## NiCu2Al in R-3m, (11-20) surface, 3.9 Å film
PBEsol results
surface energy: 1.8 J/m2

## Heusler VMn2Al (110) surface in Fm-3m, 4.1 Å film
PBE results
remark: doubtful
surface energy: 2.3 J/m2

## YAlO3 in R-3c, (11-20) surface, 10.5 Å film
LDA results
remark: doubtful: it includes the strain energy of another functional's geometry
surface energy: 1.8 J/m2

## Sn3CGe2 (11-20) surface in P3m1, 6.2 Å film
r2SCAN results
surface energy: 0.5 J/m2

## Mo3Ni (111) surface in Pm-3m, 4.4 Å film
PBEsol results
surface energy: 2.8 J/m2

## HgZnSeTe (11-20) surface in R3m, 4.2 Å film
LDA results
surface energy: 0.2 J/m2

## Pb3Sn2SeTe4 (100) surface in I4mm, 4.5 Å film
r2SCAN results
remark: doubtful: it includes the strain energy of another functional's geometry
surface energy: 0.2 J/m2

## MgC2 in I4/mmm, (001) surface, 11.2 Å film
PBEsol results
surface energy: 1.1 J/m2

## NbMoSi4 (100) surface in Cmmm, 6.9 Å film
PET-MAD-S 1.6 (machine-learned potential) results
surface energy: 2.1 J/m2

## Pb3C2Ge (11-20) surface in P3m1, 4.0 Å film
PET-OMat-S (machine-learned potential) results
surface energy: 0.5 J/m2

## YSc2InN4 (100) surface in I4/mmm, 4.6 Å film
RPBE results
remark: doubtful: it includes the strain energy of another functional's geometry
surface energy: 0.7 J/m2

## Fe3MnPtNi in P4mm, (110) surface, 3.6 Å film
PBEsol results
surface energy: 2.7 J/m2

## FeAl in Pm-3m, (110) surface, 6.0 Å film
PBE results
remark: doubtful: it includes the strain energy of another functional's geometry
surface energy: 2.1 J/m2

## Ag2CuAl (010) surface in Cm, 5.9 Å film
r2SCAN results
surface energy: 1.2 J/m2

## Ta2Nb2BC (10-10) surface in P-3m1, 10.8 Å film
rev-vdW-DF2 results
remark: doubtful: it includes the strain energy of another functional's geometry
surface energy: 3.4 J/m2

## CsCl-type CsI in Pm-3m, (110) surface, 9.9 Å film
PBE results
surface energy: 0.1 J/m2

## Fe2Co3Al (110) surface in P4/mmm, 6.1 Å film
PET-OMat-S (machine-learned potential) results
surface energy: 2.2 J/m2

## CoPdNi (11-20) surface in P3m1, 5.2 Å film
revPBE results
remark: doubtful: it includes the strain energy of another functional's geometry
surface energy: 1.9 J/m2

## MnSe (001) surface in Fm-3m, 13.1 Å film
PBEsol results
remark: not the ground state
surface energy: 0.4 J/m2

## CaLaAlO4 (100) surface in I4mm, 7.4 Å film
PBEsol results
surface energy: 1.3 J/m2

## RuCoNiSi6 in Imm2, (100) surface, 3.8 Å film
r2SCAN results
remark: doubtful: it includes the strain energy of another functional's geometry
surface energy: 1.6 J/m2

## HfTiO4 (110) surface in I41/amd, 9.6 Å film
PET-MAD-S 1.6 (machine-learned potential) results
surface energy: 1.1 J/m2

## RuNbO4 (100) surface in Cmmm, 9.7 Å film
PBEsol results
surface energy: 1.2 J/m2

## MgCdZn2O4 (010) surface in Amm2, 12.0 Å film
revPBE results
remark: doubtful: it includes the strain energy of another functional's geometry
surface energy: 2.0 J/m2